DFT results

r²SCAN+U+rVV10 predicts that Sr4Mn3O8Cl2 (I4/mmm) has a hull distance of 0.0 meV per atom and a D_calc of 5.01 g cm⁻³.